First-principles data

Task: estimate the HSE result for K$_7$(O$_2$)$_6$Cl in R$\bar{3}$.
Answer: magnitude of the largest O magnetic moment within atomic spheres 0.32 μ_B

Q: What does HSE give for the magnesium nickel oxide Mg$_3$NiO$_4$ in Pm$\bar{3}$m?
A: The magnitude of the largest Ni magnetic moment within atomic spheres is 1.67 μ_B.

Q: What does HSE give for Mg$_3$Cr$_4$(PO$_4$)$_6$ in P$\bar{1}$?
A: The magnitude of the largest Cr magnetic moment within atomic spheres is 2.39 μ_B.

Q: What does HSE give for KSrMn2Br8 in P-3?
A: The magnitude of the largest Mn magnetic moment within atomic spheres is 4.28 μ_B.

Q: What does HSE give for the yttrium manganese fluoride YMnF$_7$ in P2$_1$/c?
A: The magnitude of the largest Mn magnetic moment within atomic spheres is 2.51 μ_B.

Task: estimate the HSE result for the calcium zinc platinum oxide Ca$_2$ZnPtO$_6$ in P2$_1$/c.
Answer: magnitude of the largest Pt magnetic moment within atomic spheres 0.64 μ_B and magnitude of the largest O magnetic moment within atomic spheres 0.19 μ_B

Task: estimate the HSE result for the cesium silver calcium fluoride Cs$_3$AgCa$_2$F$_9$ in C2/m.
Answer: magnitude of the largest Ag magnetic moment within atomic spheres 0.64 μ_B and magnitude of the largest F magnetic moment within atomic spheres 0.10 μ_B

Task: estimate the HSE result for TlMnCrCl6 in P312.
Answer: magnitude of the largest Mn magnetic moment within atomic spheres 4.50 μ_B and magnitude of the largest Cr magnetic moment within atomic spheres 2.78 μ_B

Q: What does HSE give for CoSeO4·5H2O in P-1?
A: The magnitude of the largest Co magnetic moment within atomic spheres is 2.65 μ_B.

Q: What does HSE give for MoP$_3$O$_9$ (molybdenum(III) metaphosphate) in Cc?
A: The magnitude of the largest Mo magnetic moment within atomic spheres is 1.77 μ_B.

Task: estimate the HSE result for the lanthanum cobalt iron oxide La$_2$CoFeO$_6$ in Fm$\bar{3}$m.
Answer: magnitude of the largest Fe magnetic moment within atomic spheres 3.94 μ_B

Q: What does HSE give for the cesium cobalt chromium fluoride Cs$_2$Co$_3$CrF$_{12}$ in R$\bar{3}$m?
A: The magnitude of the largest Co magnetic moment within atomic spheres is 2.91 μ_B, the magnitude of the largest Cr magnetic moment within atomic spheres is 2.42 μ_B and the magnitude of the largest F magnetic moment within atomic spheres is 0.11 μ_B.